Crystal  Space group  Functional  net magnetization [Bohr magnetons per atom]
In3Fe2Zr3  P-62m  r2SCAN  0.3